Within PET-OMat-S (machine-learned potential), MgZn3S2Se2 (Pm) is found to have a mean atomic volume of 22.6 Å3/atom.